Computed values

Ni<sub>3</sub>P [Cmcm, no. 63] by OFR2 => density of states N(E) averaged over approximately E<sub>F</sub> ± 0.2 eV 0.437 states/eV per atom
Mo<sub>2</sub>As<sub>3</sub> [P2<sub>1</sub>/m, no. 11], (001) surface plane, 8.6 Å thick layer by DFT (PBEsol) => density of states N(E) averaged over approximately E<sub>F</sub> ± 0.2 eV 0.591 states/eV per atom
TiSnS3Se, neutral S vacancy (site 2 of 3) in a sheet, 36-atom cell by r2SCAN meta-GGA (remark: doubtful) => E<sub>vac</sub> − E<sub>F</sub> 5.67 eV
Fe3Pt2Ni [C2/m], (100) surface, 12.8 Å film by r²SCAN+rVV10 (remark: doubtful: it includes the strain energy of another functional's geometry) => γ<sub>surf</sub> 1.89 J/m^2
TlKO<sub>2</sub> [R-3m, no. 166], Ga substitutional on Tl (GaTl), 1/13 substitution by DFT (PBEsol) => substitution energy -2.21 eV
Zn<sub>2</sub>AgAu<sub>2</sub>Sr [P-3m1, no. 164], (10-10) surface plane, 11.6 Å thick layer by optB88-vdW => calculated energy gap 0.00 eV
Ga<sub>2</sub>Ni<sub>3</sub>La<sub>2</sub> [P2<sub>1</sub>/m, no. 11], neutral Ni antisite on the Ga site (NiGa), cell size N<sub>atoms</sub> = 28 by DFT (PBEsol) => density of states N(E) averaged over approximately E<sub>F</sub> ± 0.4 eV 0.699 states/eV per atom
HfNb2Zr3GeSi2 [Amm2] by r²SCAN+rVV10 (remark: doubtful: it includes the strain energy of another functional's geometry) => Hf<sub>3</sub>Zr<sub>3</sub>GeSi<sub>2</sub>–Nb<sub>3</sub>Zr<sub>3</sub>GeSi<sub>2</sub> mixing energy (P-62m endmembers as reference) -12.85 meV per atom
cubic spinel Ga<sub>2</sub>ZnO<sub>4</sub>, Rh substitutional on Zn (RhZn), 1/4 substitution by r2SCAN meta-GGA => substitution energy 4.11 eV
AlInZr<sub>2</sub> [P4/mmm, no. 123] by r²SCAN+rVV10 => formation energy per atom -0.49 eV atom⁻¹
ZnPtSr [Pnma, no. 62], Pd substitutional on Pt (PdPt), 1/8 substitution by r2SCAN meta-GGA => substitution energy 0.59 eV
Y<sub>8</sub>NSe<sub>3</sub>S<sub>3</sub> [R-3m, no. 166], neutral Se vacancy (VSe), cell size N<sub>atoms</sub> = 30 by HSE06 hybrid DFT => density of states N(E) averaged over approximately E<sub>F</sub> ± 0.4 eV 0.319 states/eV per atom
SnPb<sub>5</sub>S<sub>6</sub> [C2/m, no. 12], (010) surface plane, 6.2 Å thick layer by DFT-LDA (remark: doubtful) => E<sub>vac</sub> − E<sub>F</sub> 4.08 eV
Ir<sub>3</sub>ZrY<sub>2</sub> [P6<sub>3</sub>/mmc, no. 194], (10-10) surface plane, 14.6 Å thick layer by DFT (PBEsol) => γ<sub>surf</sub> 1.95 J/m^2
Pt<sub>2</sub>RuSc<sub>3</sub> [P4/mmm, no. 123], neutral Pt vacancy (VPt), relative to the pure elements, supercell of 24 atoms by MS-B86bl (remark: doubtful: it includes the strain energy of another functional's geometry) => defect formation enthalpy ΔH<sub>f</sub> 2.75 eV
MnCoO4 [Imma], (110) surface, 4.0 Å film by r²SCAN+rVV10 (remark: doubtful: the run may have ended in a false, metastable or unconverged electronic or spin state) => VBM depth below vacuum 6.33 eV
TaNb2C3 [P4/nmm] by r2SCAN meta-GGA => formation energy per atom -0.71 eV atom⁻¹
Li2TaO3 [C2/m], neutral Ta vacancy, 36-atom cell, from the pure elements by TM (remark: doubtful: it includes the strain energy of another functional's geometry) => defect formation enthalpy ΔH<sub>f</sub> -0.75 eV
Al<sub>4</sub>IrCaSi<sub>2</sub> [P4/mmm, no. 123], In substitutional on Si (InSi), 1/8 substitution by PET-OMat-S (machine-learned potential) => substitution energy 0.92 eV
Pb<sub>6</sub>S<sub>5</sub>Se [Pmmm, no. 47] by HSE06 hybrid DFT => calculated largest eigenvalue gap in the neighborhood of the Fermi level 0.824 eV, calculated ε(lowest unoccupied) − ε(highest occupied) 0.824 eV
CaBa [R-3m, no. 166], Sr substitutional on Ca (SrCa), 1/16 substitution by r²SCAN+SOC => density of states N(E) averaged over approximately E<sub>F</sub> ± 0.4 eV 1.403 states/eV per atom
NaLi2LaP2 [P-3m1] by HSE12 => calculated direct band gap 1.950 eV
Pb<sub>6</sub>S<sub>5</sub>Te [P2/m, no. 10] by r²SCAN+rVV10 => formation energy per atom -0.67 eV atom⁻¹
Al<sub>2</sub>In<sub>3</sub>N<sub>3</sub>P<sub>2</sub> [Cm, no. 8], (010) surface plane, 3.6 Å thick layer by r2SCAN meta-GGA => γ<sub>surf</sub> 0.70 J/m^2
Cd<sub>5</sub>S<sub>4</sub>Se [I-4, no. 82] by DFT (PBEsol) => formation energy per atom -0.63 eV atom⁻¹
Mo<sub>2</sub>NbTiN<sub>4</sub> [P-6m2, no. 187], (11-20) surface plane, 4.3 Å thick layer by r2SCAN meta-GGA => density of states N(E) averaged over approximately E<sub>F</sub> ± 0.2 eV 0.688 states/eV per atom
HfCuMgO<sub>4</sub> [Imma, no. 74] by DFT (PBEsol) => density of states N(E) averaged over approximately E<sub>F</sub> ± 0.4 eV 0.545 states/eV per atom, spin polarization near the Fermi level -70.66 %, largest local spin magnetic moment μ<sub>spin</sub> 0.609 μB
Ag<sub>2</sub>Au<sub>2</sub>Sr [I4/mmm, no. 139], (100) surface plane, 8.3 Å thick layer by r2SCAN meta-GGA => E<sub>vac</sub> − E<sub>F</sub> 3.45 eV
SnGaAg<sub>14</sub> [Amm2, no. 38] by SOGGA => density of states N(E) averaged over approximately E<sub>F</sub> ± 0.4 eV 0.287 states/eV per atom
Mn2Bi3, (0001) film, about 9 Å thick, with Cr for the outermost Mn by HSE03 => density of states N(E) averaged over approximately E<sub>F</sub> ± 0.2 eV 0.476 states/eV per atom, spin polarization near the Fermi level 18.40 %, largest local spin magnetic moment μ<sub>spin</sub> 4.202 μB
InPd<sub>6</sub>Mn [P4/mmm, no. 123], neutral In vacancy (VIn), cell size N<sub>atoms</sub> = 32 by HSE06 hybrid DFT => density of states N(E) averaged over approximately E<sub>F</sub> ± 0.4 eV 0.490 states/eV per atom, spin polarization near the Fermi level -33.69 %, total magnetic moment per cell 22.34 μB, largest local spin magnetic moment μ<sub>spin</sub> 4.455 μB
SmSF [P4/nmm, no. 129], neutral Sm vacancy (VSm), cell size N<sub>atoms</sub> = 24 by DFT (PBEsol) => density of states N(E) averaged over approximately E<sub>F</sub> ± 0.4 eV 2.173 states/eV per atom, spin polarization near the Fermi level 85.20 %, total magnetic moment per cell 32.56 μB, largest local spin magnetic moment μ<sub>spin</sub> 5.072 μB